Calculated properties

Co3 Mo1 (space group No. 187)
functional: LDA
density of states within about 0.2 eV of the Fermi energy: 1.261 states/eV per atom
average v$_F$: 2.722 10⁵ m/s
spin polarization near E$_F$: -8.59 %
max. atomic spin moment m$_s$: 1.489 μB

Co4 Mo1 Rh1 Ru1 Ta1 (space group No. 38)
functional: r²SCAN
volume: 12.4 Å³/atom

Ag1 As1 Sr1 (space group No. 187)
functional: HSE06
ΔH$_f$: -0.84 eV/atom

Hg1 Pb2 Se1 Te2 (space group No. 139)
functional: r²SCAN
volume: 32.3 Å³/atom

S1 Se2 Te1 Zn4 (space group No. 21)
functional: PBEsol
calculated direct band gap: 1.202 eV

Ge3 Mg2 (space group No. 12)
functional: PBEsol
remark: doubtful
density of states within about 0.2 eV of the Fermi energy: 0.360 states/eV per atom

AgVO3 (space group R-3)
functional: HSE06
mass density: 5.676 g/cm3
mean nearest-neighbour distance: 1.855 Å
cell length a: 5.025 Å
unit cell dimension c: 16.60 Å
average nearest-neighbor distance at the 6-coordinate Ag site: 2.475 Å
lab value: AgVO3 (orthorhombic): density 5200 kg/m³

C$_{16}$H$_8$S$_3$ (space group No. 19)
functional: LDA
ΔH$_f$: 0.05 eV/atom

Au11 Mn3 (space group No. 12)
functional: r²SCAN
net spin moment: 0.92 Bohr magnetons per atom

Cu1 La2 Pd2 (space group No. 12)
functional: r²SCAN
mass density: 7.893 g/cm3
mean nearest-neighbour distance: 2.759 Å
cell length a: 11.01 Å
lattice parameter b: 4.259 Å
unit cell dimension c: 11.32 Å
β angle of the conventional unit cell: 118.6 °

Al6 As1 P2 Sb3 (space group No. 156)
functional: r²SCAN
v$_t$ (polycrystal): 3.228 km/s
θ$_D$^el: 364.4 K

Al6 Co1 Cu1 Pt1 (space group No. 99)
functional: HSE06
remark: doubtful: it includes the strain energy of another functional's geometry
ΔH$_f$: -0.35 eV/atom

Ba3 O6 Tl2 (space group No. 139)
functional: AM05
density of states within about 0.4 eV of the Fermi energy: 0.083 states/eV per atom

As3 Ga2 In2 P1 (space group No. 216)
functional: HSE06
mass density: 5.189 g/cm3
mean nearest-neighbour distance: 2.490 Å
cell length a: 11.70 Å

N4 V3 Zr1 (space group No. 65)
functional: MACE-MPA-0 (machine-learned potential)
Hill shear modulus: 90.47 GPa
VRH-averaged elastic modulus E: 241.2 GPa
Voigt-Reuss-Hill Poisson ratio ν$_{VRH}$: 0.333
longitudinal wave velocity of the polycrystalline aggregate: 7.434 km/s
v$_t$ (polycrystal): 3.717 km/s
θ$_D$^el: 585.9 K

Au6 Cr1 In1 (space group No. 123), spins alternating (110) planes
functional: r2SCAN-L
calculated VBM–CBM gap: 0.00 eV